r2SCAN+D4 predicts that HfIr3Te2 in P-3m1 has a net moment of 0.00 μB/atom.

r2SCAN+rVV10 gives SnAs in P6₃/mmc a net moment of 0.00 μB/atom.

r2SCAN predicts that Li₂Ni₁₉Si₆O₃₂ in C2/m (remark: the magnetic order is undecided) has a net moment of 0.10 μB/atom.

r2SCAN predicts that Ta₇W in Pm-3 has a net moment of 0.00 μB/atom.

LDA predicts that Ru₂GaP in P2₁ has a net moment of 0.00 μB/atom.

r2SCAN gives GeTe₂ in I-42d a net moment of 0.00 μB/atom.

r2SCAN+rVV10 gives Hg₂SbF₆ in I4/mmm (remark: the magnetic order is undecided) a net moment of 0.11 μB/atom.

r2SCAN gives Sc₂TiN₃ in I4/mmm a net moment of 0.00 μB/atom.

r2SCAN+rVV10 predicts that MgAgAu₁₄ in P4/mmm has a net moment of 0.00 μB/atom.

HSE06 predicts that K₃CuSn₂Si₂ in Pmmn has a net moment of 0.00 μB/atom.

r2SCAN predicts that In₃Sn₃Mo₂S₄ in P3m1 has a net moment of 0.00 μB/atom.

r2SCAN+U predicts that V₄WO₉ in P-1 has a net moment of 0.14 μB/atom.